Calculations on CmVO$_{4}$ (P2$_{1}$/c, No. 14) (temperature: 300) with r2SCAN+U (remark: without scattering by spins) yield a lattice thermal conductivity along the most conductive direction at room temperature (BTE, r2SCAN+U) of 2.40 W/m·K, an average κ$_{L}$ at room temperature without isotope scattering (r2SCAN+U, phonon BTE) of 2.13 W/m·K, a κ$_{ph}$,a (300 K, r2SCAN+U BTE) of 1.95 W/m·K, a lattice contribution to the thermal conductivity along b at room temperature (Peierls–Boltzmann equation, r2SCAN with a Hubbard U correction) of 2.04 W/m·K and a κ$_{ph}$ ∥ c (300 K, BTE, r2SCAN with Hubbard U) of 2.40 W/m·K.
With r2SCAN+U, we obtain for Fe2Cr2As2O9 (Pbam) (temperature: 300) (remark: without scattering by spins) a lattice thermal conductivity along the most conductive direction at room temperature (BTE, r2SCAN+U) of 12.34 W/m·K, an average κ$_{L}$ at room temperature without isotope scattering (r2SCAN+U, phonon BTE) of 10.13 W/m·K, a κ$_{ph}$,a (300 K, r2SCAN+U BTE) of 7.08 W/m·K, a lattice contribution to the thermal conductivity along b at room temperature (Peierls–Boltzmann equation, r2SCAN with a Hubbard U correction) of 10.72 W/m·K and a κ$_{ph}$ ∥ c (300 K, BTE, r2SCAN with Hubbard U) of 12.34 W/m·K.
With r2SCAN+U, we obtain for double perovskite Ba$_{2}$MoO$_{6}$Zn (temperature: 300) a lattice thermal conductivity along the most conductive direction at room temperature (BTE, r2SCAN+U) of 4.29 W/m·K, an average κ$_{L}$ at room temperature without isotope scattering (r2SCAN+U, phonon BTE) of 4.34 W/m·K, a Γ$_{4ph}$/Γ$_{total}$ of heat-carrying phonons at room temperature (r2SCAN+U, BTE) of 12.4 %, a thermal-conductivity-weighted median phonon mean free path Λ$_{50}$ at room temperature (Boltzmann transport, r2SCAN with Hubbard U) of 11.2 nm, a κ$_{ph}$,a (300 K, r2SCAN+U BTE) of 4.29 W/m·K and a lattice contribution to the thermal conductivity along b at room temperature (Peierls–Boltzmann equation, r2SCAN with a Hubbard U correction) of 4.29 W/m·K.
With r2SCAN+U, we obtain for AlB$_{2}$FeO$_{6}$ (R$\bar{3}$, No. 148) (temperature: 300) (remark: without scattering by spins) a lattice thermal conductivity along the most conductive direction at room temperature (BTE, r2SCAN+U) of 22.06 W/m·K, an average κ$_{L}$ at room temperature without isotope scattering (r2SCAN+U, phonon BTE) of 21.30 W/m·K, a κ$_{ph}$,a (300 K, r2SCAN+U BTE) of 22.06 W/m·K, a lattice contribution to the thermal conductivity along b at room temperature (Peierls–Boltzmann equation, r2SCAN with a Hubbard U correction) of 22.06 W/m·K and a κ$_{ph}$ ∥ c (300 K, BTE, r2SCAN with Hubbard U) of 18.93 W/m·K.
With r2SCAN+U, we obtain for La$_{7}$Mo$_{7}$O$_{30}$ (R$\bar{3}$, No. 148) (temperature: 300) (remark: without scattering by spins) a lattice thermal conductivity along the most conductive direction at room temperature (BTE, r2SCAN+U) of 2.54 W/m·K, an average κ$_{L}$ at room temperature without isotope scattering (r2SCAN+U, phonon BTE) of 2.21 W/m·K, a κ$_{ph}$,a (300 K, r2SCAN+U BTE) of 2.04 W/m·K, a lattice contribution to the thermal conductivity along b at room temperature (Peierls–Boltzmann equation, r2SCAN with a Hubbard U correction) of 2.04 W/m·K and a κ$_{ph}$ ∥ c (300 K, BTE, r2SCAN with Hubbard U) of 2.54 W/m·K.
With r2SCAN+U, we obtain for Cu$_{3}$K$_{5}$O$_{4}$ (P$\bar{1}$, No. 2) (temperature: 300) a lattice thermal conductivity along the most conductive direction at room temperature (BTE, r2SCAN+U) of 1.36 W/m·K, an average κ$_{L}$ at room temperature without isotope scattering (r2SCAN+U, phonon BTE) of 1.01 W/m·K, a Γ$_{4ph}$/Γ$_{total}$ of heat-carrying phonons at room temperature (r2SCAN+U, BTE) of 15.0 %, a thermal-conductivity-weighted median phonon mean free path Λ$_{50}$ at room temperature (Boltzmann transport, r2SCAN with Hubbard U) of 9.9 nm, a κ$_{ph}$,a (300 K, r2SCAN+U BTE) of 1.31 W/m·K and a lattice contribution to the thermal conductivity along b at room temperature (Peierls–Boltzmann equation, r2SCAN with a Hubbard U correction) of 0.97 W/m·K.
Calculations on MnV2O6 (C2/m) (temperature: 300) with r2SCAN+U (remark: without scattering by spins) yield a lattice thermal conductivity along the most conductive direction at room temperature (BTE, r2SCAN+U) of 4.63 W/m·K, an average κ$_{L}$ at room temperature without isotope scattering (r2SCAN+U, phonon BTE) of 3.15 W/m·K, a κ$_{ph}$,a (300 K, r2SCAN+U BTE) of 2.29 W/m·K, a lattice contribution to the thermal conductivity along b at room temperature (Peierls–Boltzmann equation, r2SCAN with a Hubbard U correction) of 4.63 W/m·K and a κ$_{ph}$ ∥ c (300 K, BTE, r2SCAN with Hubbard U) of 2.83 W/m·K.
Calculations on dinickel orthosilicate (Ni$_{2}$SiO$_{4}$) (Fd$\bar{3}$m, No. 227) (temperature: 300) with r2SCAN+U (remark: without scattering by spins) yield a lattice thermal conductivity along the most conductive direction at room temperature (BTE, r2SCAN+U) of 29.13 W/m·K, an average κ$_{L}$ at room temperature without isotope scattering (r2SCAN+U, phonon BTE) of 29.90 W/m·K, a κ$_{ph}$,a (300 K, r2SCAN+U BTE) of 29.13 W/m·K, a lattice contribution to the thermal conductivity along b at room temperature (Peierls–Boltzmann equation, r2SCAN with a Hubbard U correction) of 29.13 W/m·K and a κ$_{ph}$ ∥ c (300 K, BTE, r2SCAN with Hubbard U) of 29.13 W/m·K.
Calculations on CoCr$_{4}$MgO$_{8}$ (F$\bar{4}$3m, No. 216) (temperature: 300) with r2SCAN+U (remark: without scattering by spins) yield a lattice thermal conductivity along the most conductive direction at room temperature (BTE, r2SCAN+U) of 49.33 W/m·K, an average κ$_{L}$ at room temperature without isotope scattering (r2SCAN+U, phonon BTE) of 49.99 W/m·K, a κ$_{ph}$,a (300 K, r2SCAN+U BTE) of 49.33 W/m·K, a lattice contribution to the thermal conductivity along b at room temperature (Peierls–Boltzmann equation, r2SCAN with a Hubbard U correction) of 49.33 W/m·K and a κ$_{ph}$ ∥ c (300 K, BTE, r2SCAN with Hubbard U) of 49.33 W/m·K.
With r2SCAN+U, we obtain for NiO$_{7}$Si$_{2}$Ti (P1, No. 1) (temperature: 300) (remark: without scattering by spins) a lattice thermal conductivity along the most conductive direction at room temperature (BTE, r2SCAN+U) of 6.29 W/m·K, an average κ$_{L}$ at room temperature without isotope scattering (r2SCAN+U, phonon BTE) of 5.65 W/m·K, a κ$_{ph}$,a (300 K, r2SCAN+U BTE) of 5.45 W/m·K, a lattice contribution to the thermal conductivity along b at room temperature (Peierls–Boltzmann equation, r2SCAN with a Hubbard U correction) of 5.70 W/m·K and a κ$_{ph}$ ∥ c (300 K, BTE, r2SCAN with Hubbard U) of 5.77 W/m·K.
With r2SCAN+U, we obtain for CuORb (I4/mmm, No. 139) (temperature: 300) a lattice thermal conductivity along the most conductive direction at room temperature (BTE, r2SCAN+U) of 2.06 W/m·K, an average κ$_{L}$ at room temperature without isotope scattering (r2SCAN+U, phonon BTE) of 1.96 W/m·K, a Γ$_{4ph}$/Γ$_{total}$ of heat-carrying phonons at room temperature (r2SCAN+U, BTE) of 11.2 %, a thermal-conductivity-weighted median phonon mean free path Λ$_{50}$ at room temperature (Boltzmann transport, r2SCAN with Hubbard U) of 17.0 nm, a κ$_{ph}$,a (300 K, r2SCAN+U BTE) of 1.91 W/m·K and a lattice contribution to the thermal conductivity along b at room temperature (Peierls–Boltzmann equation, r2SCAN with a Hubbard U correction) of 1.91 W/m·K.
Calculations on C$_{2}$CoMgO$_{6}$ (R$\bar{3}$, No. 148) (temperature: 300) with r2SCAN+U (remark: without scattering by spins) yield a lattice thermal conductivity along the most conductive direction at room temperature (BTE, r2SCAN+U) of 11.01 W/m·K, an average κ$_{L}$ at room temperature without isotope scattering (r2SCAN+U, phonon BTE) of 10.69 W/m·K, a κ$_{ph}$,a (300 K, r2SCAN+U BTE) of 11.01 W/m·K, a lattice contribution to the thermal conductivity along b at room temperature (Peierls–Boltzmann equation, r2SCAN with a Hubbard U correction) of 11.01 W/m·K and a κ$_{ph}$ ∥ c (300 K, BTE, r2SCAN with Hubbard U) of 9.75 W/m·K.
Calculations on zinc cobaltite (ZnCo$_{2}$O$_{4}$) (Fd$\bar{3}$m, No. 227) (temperature: 300) with r2SCAN+U yield a lattice thermal conductivity along the most conductive direction at room temperature (BTE, r2SCAN+U) of 61.52 W/m·K, an average κ$_{L}$ at room temperature without isotope scattering (r2SCAN+U, phonon BTE) of 64.19 W/m·K, a Γ$_{4ph}$/Γ$_{total}$ of heat-carrying phonons at room temperature (r2SCAN+U, BTE) of 3.8 %, a thermal-conductivity-weighted median phonon mean free path Λ$_{50}$ at room temperature (Boltzmann transport, r2SCAN with Hubbard U) of 246.8 nm, a κ$_{ph}$,a (300 K, r2SCAN+U BTE) of 61.52 W/m·K and a lattice contribution to the thermal conductivity along b at room temperature (Peierls–Boltzmann equation, r2SCAN with a Hubbard U correction) of 61.52 W/m·K.
With r2SCAN+U, we obtain for Hg$_{2}$Ni$_{3}$O$_{8}$Te (P4$_{3}$32, No. 212) (temperature: 300) (remark: without scattering by spins) a lattice thermal conductivity along the most conductive direction at room temperature (BTE, r2SCAN+U) of 1.07 W/m·K, an average κ$_{L}$ at room temperature without isotope scattering (r2SCAN+U, phonon BTE) of 1.08 W/m·K, a κ$_{ph}$,a (300 K, r2SCAN+U BTE) of 1.07 W/m·K, a lattice contribution to the thermal conductivity along b at room temperature (Peierls–Boltzmann equation, r2SCAN with a Hubbard U correction) of 1.07 W/m·K and a κ$_{ph}$ ∥ c (300 K, BTE, r2SCAN with Hubbard U) of 1.07 W/m·K.
Calculations on Mg$_{9}$Ni$_{16}$O$_{32}$ (R3, No. 146) (temperature: 300) with r2SCAN+U (remark: without scattering by spins) yield a lattice thermal conductivity along the most conductive direction at room temperature (BTE, r2SCAN+U) of 7.53 W/m·K, an average κ$_{L}$ at room temperature without isotope scattering (r2SCAN+U, phonon BTE) of 6.90 W/m·K, a κ$_{ph}$,a (300 K, r2SCAN+U BTE) of 6.51 W/m·K, a lattice contribution to the thermal conductivity along b at room temperature (Peierls–Boltzmann equation, r2SCAN with a Hubbard U correction) of 6.51 W/m·K and a κ$_{ph}$ ∥ c (300 K, BTE, r2SCAN with Hubbard U) of 7.53 W/m·K.
With r2SCAN+U, we obtain for MoO(OH) (Pmn21) (temperature: 300) (remark: without scattering by spins) a lattice thermal conductivity along the most conductive direction at room temperature (BTE, r2SCAN+U) of 38.48 W/m·K, an average κ$_{L}$ at room temperature without isotope scattering (r2SCAN+U, phonon BTE) of 39.65 W/m·K, a κ$_{ph}$,a (300 K, r2SCAN+U BTE) of 36.04 W/m·K, a lattice contribution to the thermal conductivity along b at room temperature (Peierls–Boltzmann equation, r2SCAN with a Hubbard U correction) of 34.38 W/m·K and a κ$_{ph}$ ∥ c (300 K, BTE, r2SCAN with Hubbard U) of 38.48 W/m·K.
Calculations on sodium cuprate(III) (NaCuO$_{2}$) (Cmcm, No. 63) (temperature: 300) with r2SCAN+U yield a lattice thermal conductivity along the most conductive direction at room temperature (BTE, r2SCAN+U) of 16.36 W/m·K, an average κ$_{L}$ at room temperature without isotope scattering (r2SCAN+U, phonon BTE) of 8.26 W/m·K, a Γ$_{4ph}$/Γ$_{total}$ of heat-carrying phonons at room temperature (r2SCAN+U, BTE) of 15.5 %, a thermal-conductivity-weighted median phonon mean free path Λ$_{50}$ at room temperature (Boltzmann transport, r2SCAN with Hubbard U) of 9.2 nm, a κ$_{ph}$,a (300 K, r2SCAN+U BTE) of 3.64 W/m·K and a lattice contribution to the thermal conductivity along b at room temperature (Peierls–Boltzmann equation, r2SCAN with a Hubbard U correction) of 4.57 W/m·K.
With r2SCAN+U, we obtain for O$_{8}$V$_{2}$W (P2$_{1}$2$_{1}$2$_{1}$, No. 19) (temperature: 300) a lattice thermal conductivity along the most conductive direction at room temperature (BTE, r2SCAN+U) of 1.68 W/m·K, an average κ$_{L}$ at room temperature without isotope scattering (r2SCAN+U, phonon BTE) of 1.45 W/m·K, a Γ$_{4ph}$/Γ$_{total}$ of heat-carrying phonons at room temperature (r2SCAN+U, BTE) of 21.8 %, a thermal-conductivity-weighted median phonon mean free path Λ$_{50}$ at room temperature (Boltzmann transport, r2SCAN with Hubbard U) of 1.5 nm, a κ$_{ph}$,a (300 K, r2SCAN+U BTE) of 1.68 W/m·K and a lattice contribution to the thermal conductivity along b at room temperature (Peierls–Boltzmann equation, r2SCAN with a Hubbard U correction) of 1.37 W/m·K.
With r2SCAN+U, we obtain for CsCuO (I4/mmm, No. 139) (temperature: 300) a lattice thermal conductivity along the most conductive direction at room temperature (BTE, r2SCAN+U) of 1.32 W/m·K, an average κ$_{L}$ at room temperature without isotope scattering (r2SCAN+U, phonon BTE) of 1.22 W/m·K, a Γ$_{4ph}$/Γ$_{total}$ of heat-carrying phonons at room temperature (r2SCAN+U, BTE) of 13.6 %, a thermal-conductivity-weighted median phonon mean free path Λ$_{50}$ at room temperature (Boltzmann transport, r2SCAN with Hubbard U) of 13.5 nm, a κ$_{ph}$,a (300 K, r2SCAN+U BTE) of 1.16 W/m·K and a lattice contribution to the thermal conductivity along b at room temperature (Peierls–Boltzmann equation, r2SCAN with a Hubbard U correction) of 1.16 W/m·K.
With r2SCAN+U, we obtain for BiO$_{6}$VW (Pna2$_{1}$, No. 33) (temperature: 300) (remark: without scattering by spins) a lattice thermal conductivity along the most conductive direction at room temperature (BTE, r2SCAN+U) of 2.53 W/m·K, an average κ$_{L}$ at room temperature without isotope scattering (r2SCAN+U, phonon BTE) of 2.03 W/m·K, a κ$_{ph}$,a (300 K, r2SCAN+U BTE) of 1.47 W/m·K, a lattice contribution to the thermal conductivity along b at room temperature (Peierls–Boltzmann equation, r2SCAN with a Hubbard U correction) of 2.04 W/m·K and a κ$_{ph}$ ∥ c (300 K, BTE, r2SCAN with Hubbard U) of 2.53 W/m·K.
Calculations on MgNiO$_{2}$ (Fd$\bar{3}$m, No. 227) (temperature: 300) with r2SCAN+U (remark: without scattering by spins) yield a lattice thermal conductivity along the most conductive direction at room temperature (BTE, r2SCAN+U) of 24.84 W/m·K, an average κ$_{L}$ at room temperature without isotope scattering (r2SCAN+U, phonon BTE) of 25.76 W/m·K, a κ$_{ph}$,a (300 K, r2SCAN+U BTE) of 24.84 W/m·K, a lattice contribution to the thermal conductivity along b at room temperature (Peierls–Boltzmann equation, r2SCAN with a Hubbard U correction) of 24.84 W/m·K and a κ$_{ph}$ ∥ c (300 K, BTE, r2SCAN with Hubbard U) of 24.84 W/m·K.
Calculations on FeInLiO$_{6}$W (P1, No. 1) (temperature: 300) with r2SCAN+U (remark: without scattering by spins) yield a lattice thermal conductivity along the most conductive direction at room temperature (BTE, r2SCAN+U) of 5.09 W/m·K, an average κ$_{L}$ at room temperature without isotope scattering (r2SCAN+U, phonon BTE) of 4.65 W/m·K, a κ$_{ph}$,a (300 K, r2SCAN+U BTE) of 4.58 W/m·K, a lattice contribution to the thermal conductivity along b at room temperature (Peierls–Boltzmann equation, r2SCAN with a Hubbard U correction) of 4.37 W/m·K and a κ$_{ph}$ ∥ c (300 K, BTE, r2SCAN with Hubbard U) of 4.95 W/m·K.
Calculations on MgO$_{5}$V$_{2}$ (Cmcm, No. 63) (temperature: 300) with r2SCAN+U (remark: without scattering by spins) yield a lattice thermal conductivity along the most conductive direction at room temperature (BTE, r2SCAN+U) of 7.98 W/m·K, an average κ$_{L}$ at room temperature without isotope scattering (r2SCAN+U, phonon BTE) of 6.84 W/m·K, a κ$_{ph}$,a (300 K, r2SCAN+U BTE) of 7.54 W/m·K, a lattice contribution to the thermal conductivity along b at room temperature (Peierls–Boltzmann equation, r2SCAN with a Hubbard U correction) of 4.94 W/m·K and a κ$_{ph}$ ∥ c (300 K, BTE, r2SCAN with Hubbard U) of 7.98 W/m·K.
With r2SCAN+U, we obtain for NiO$_{5}$Pd$_{4}$ (P4$_{2}$/m, No. 84) (temperature: 300) (remark: without scattering by spins) a lattice thermal conductivity along the most conductive direction at room temperature (BTE, r2SCAN+U) of 52.38 W/m·K, an average κ$_{L}$ at room temperature without isotope scattering (r2SCAN+U, phonon BTE) of 50.44 W/m·K, a κ$_{ph}$,a (300 K, r2SCAN+U BTE) of 43.05 W/m·K, a lattice contribution to the thermal conductivity along b at room temperature (Peierls–Boltzmann equation, r2SCAN with a Hubbard U correction) of 43.05 W/m·K and a κ$_{ph}$ ∥ c (300 K, BTE, r2SCAN with Hubbard U) of 52.38 W/m·K.